DFT results

Crystal & System & Functional & Remark & Energy relative to the polar orthorhombic Pca2_1 phase [meV per formula unit] \\
\hline
antipolar orthorhombic (Pbca) Hf0.5Zr0.5O2 with Ca on 6.25% of the cation sites and compensating vacancies on 3.12% of the O sites & stress-free, one quasi-random Hf15Zr15Ca2O62 cell & r2SCAN+rVV10 & not checked against measurements & -17.9 \\
antipolar orthorhombic Pbca Hf0.5Zr0.5O2 with a titanium cation fraction of 9.38% & unstressed, disorder represented by a single Zr15Hf14Ti3O64 quasirandom cell & HSE06 on r2SCAN+rVV10 geometries & not checked against measurements & 1.1 \\
antipolar orthorhombic (Pbca) ZrO2 with C on 6.25% of the cation sites & stress-free, one quasi-random Zr30C2O64 cell & r2SCAN & not checked against measurements & -1.0 \\
P42/nmc tetragonal ZrO2, Gd on 12.5% of cation sites, compensating O vacancies on 3.12% of O sites & unstressed, disorder represented by a single Zr28Gd4O62 quasirandom cell & LDA & the same calculation in r2SCAN+rVV10 missed its lab check; a more distorted form of the stress-free polar phase is lower & -73.1 \\
La/Ta-codoped Hf0.5Zr0.5O2 in the antipolar Pbca phase, 6.25 cation% La and 6.25 cation% Ta & unstressed, disorder represented by a single Hf14Zr14La2Ta2O64 quasirandom cell & HSE06 on r2SCAN+rVV10 geometries & not checked against measurements & -9.6 \\
P42/nmc tetragonal Hf0.5Zr0.5O2, Sm on 6.25% of cation sites, compensating O vacancies on 1.56% of O sites & unstressed, disorder represented by a single Hf15Zr15Sm2O63 quasirandom cell & PBEsol & the same calculation in r2SCAN+rVV10 missed its lab check; the tetragonal cell is distorted, and is tetragonal only on average & 13.2 \\
non-polar orthorhombic (Pbcn) HfO2 with Al on 12.5% of the cation sites and compensating vacancies on 3.12% of the O sites & stress-free, one quasi-random Hf28Al4O62 cell & r2SCAN & not checked against measurements; a more distorted form of the stress-free polar phase is lower & -15.2 \\
antipolar orthorhombic (Pbca) ZrO2 with Fe on 6.25% of the cation sites and compensating vacancies on 1.56% of the O sites & stress-free, one quasi-random Zr30Fe2O63 cell & PBEsol & not checked against measurements & -3.8 \\
tetragonal (P42/nmc) Hf0.5Zr0.5O2 with Y on 6.25% of the cation sites, Ge on 3.12% of the cation sites and compensating vacancies on 1.56% of the O sites & stress-free, one quasi-random Zr15Hf14Y2GeO63 cell & r2SCAN+rVV10 & this method missed its lab check & -8.4 \\
tetragonal (P42/nmc) HfO2 with Al on 6.25% of the cation sites, Ce on 3.12% of the cation sites and compensating vacancies on 1.56% of the O sites & stress-free, one quasi-random Hf29Al2CeO63 cell & LDA & the same calculation in r2SCAN+rVV10 missed its lab check; the tetragonal cell is distorted, and is tetragonal only on average & -2.9 \\
monoclinic (P21/c) ZrO2 where Y and Ti occupy 12.5% and 6.25% of the cation sites and compensating vacancies occupy 3.12% of the O sites & unstressed, disorder represented by a single Zr26Y4Ti2O62 quasirandom cell & PBEsol & not checked against measurements; the polar phase is strongly distorted & -27.9 \\
antipolar orthorhombic (Pbca) Hf0.5Zr0.5O2 with La on 12.5% of the cation sites, Si on 6.25% of the cation sites and compensating vacancies on 3.12% of the O sites & stress-free, one quasi-random Hf13Zr13La4Si2O62 cell & r2SCAN & not checked against measurements & 3.9 \\
monoclinic (P21/c) ZrO2 with La on 6.25% of the cation sites, Al on 6.25% of the cation sites and compensating vacancies on 3.12% of the O sites & stress-free, one quasi-random Zr28La2Al2O62 cell & PBEsol & not checked against measurements; the polar phase is strongly distorted & -28.5 \\
P21/c monoclinic phase of HfO2 with Sn dopants occupying 12.5% of cation sites & unstressed, disorder represented by a single Hf28Sn4O64 quasirandom cell & r2SCAN+rVV10 & not checked against measurements & -34.3 \\
antipolar orthorhombic ZrO2 (space group Pbca) in which lanthanum substitutes for 12.5% of the cations and fluorine for 6.25% of the anions & unstressed, disorder represented by a single Zr28La4O60F4 quasirandom cell & PBEsol & not checked against measurements & -2.0 \\
non-polar orthorhombic (Pbcn) HfO2 with Ce on 6.25% of the cation sites, with the dopants filling adjacent cation planes in turn, normal to the polar phase's b axis & Hf30Ce2O64 supercell, cell shape and volume relaxed to zero stress & r2SCAN & not checked against measurements & 22.4 \\